DFT results

A neutral vacancy on the Tm sublattice (V_Tm) in C15 TmIr₂ (24-atom cell) was studied in PBEsol, where its mean radial shift ⟨Δr⟩ of the defect's first neighbours (negative if inward) equals -0.021 angstrom and its maximum displacement of a host atom from its unrelaxed position equals 0.243 angstrom.
Within r2SCAN, a neutral Cu-on-At antisite in Sr2CuO2At [R-3m] (42-atom cell) is found to have a mean radial shift ⟨Δr⟩ of the defect's first neighbours (negative if inward) of -0.027 angstrom and a maximum displacement of a host atom from its unrelaxed position of 0.046 angstrom.
A neutral Al antisite on the Co site (Al_Co) in ScCo₄Al₈ [I4/mmm, no. 139] (26-atom cell) was studied in r2SCAN, where its mean radial shift ⟨Δr⟩ of the defect's first neighbours (negative if inward) equals 0.070 angstrom and its maximum displacement of a host atom from its unrelaxed position equals 0.149 angstrom.
Within r2SCAN, a neutral Ni antisite on the Zn site (Ni_Zn) in Ni₆Zn₂C [Fm3̄m, no. 225] (36-atom cell) is found to have a mean radial shift ⟨Δr⟩ of the defect's first neighbours (negative if inward) of -0.020 angstrom and a maximum displacement of a host atom from its unrelaxed position of 0.020 angstrom.
Within r2SCAN, a neutral Ti antisite on the Al site (Ti_Al) in Ti₃Pd₄Al [Pmma, no. 51] (32-atom cell) is found to have a mean radial shift ⟨Δr⟩ of the defect's first neighbours (negative if inward) of 0.019 angstrom and a maximum displacement of a host atom from its unrelaxed position of 0.094 angstrom.
A neutral Hf antisite on the In site (Hf_In) in Hf₆PtIn₂ [P6̄2m, no. 189] (27-atom cell) was studied in r2SCAN, where its mean radial shift ⟨Δr⟩ of the defect's first neighbours (negative if inward) equals -0.011 angstrom and its maximum displacement of a host atom from its unrelaxed position equals 0.057 angstrom.
Within r2SCAN, a neutral Sb antisite on the Ga site (Sb_Ga) in Hf₅Ga₂Sb [Fmmm, no. 69] (32-atom cell) is found to have a mean radial shift ⟨Δr⟩ of the defect's first neighbours (negative if inward) of 0.070 angstrom and a maximum displacement of a host atom from its unrelaxed position of 0.136 angstrom.
A neutral vacancy on the Ca sublattice (V_Ca) in Ca₂BiTaO₆ [R3̄, no. 148] (30-atom cell) was studied in HSE06, where its mean radial shift ⟨Δr⟩ of the defect's first neighbours (negative if inward) equals 0.253 angstrom and its maximum displacement of a host atom from its unrelaxed position equals 0.779 angstrom.
Within r2SCAN, a neutral vacancy on the Ge sublattice (V_Ge) (site 2 of 2) in Mo₁₂PtGe₃ [Pmmm, no. 47] (32-atom cell) is found to have a mean radial shift ⟨Δr⟩ of the defect's first neighbours (negative if inward) of -0.047 angstrom and a maximum displacement of a host atom from its unrelaxed position of 0.059 angstrom.
A neutral N antisite on the P site (N_P) (site 1 of 2) in Ga₇N₂P₂As₃ [P1, no. 1] (28-atom cell) was studied in r2SCAN, where its mean radial shift ⟨Δr⟩ of the defect's first neighbours (negative if inward) equals -0.288 angstrom and its maximum displacement of a host atom from its unrelaxed position equals 0.376 angstrom.
Within r2SCAN, a neutral Se vacancy in Y4Se3S [Pm-3m] (32-atom cell) is found to have a mean radial shift ⟨Δr⟩ of the defect's first neighbours (negative if inward) of -0.131 angstrom and a maximum displacement of a host atom from its unrelaxed position of 0.147 angstrom.
A neutral vacancy on the Cd sublattice (V_Cd) in Pb₂CdSe₂Te [P3̄m1, no. 164] (24-atom cell) was studied in r2SCAN, where its mean radial shift ⟨Δr⟩ of the defect's first neighbours (negative if inward) equals 0.178 angstrom and its maximum displacement of a host atom from its unrelaxed position equals 0.180 angstrom.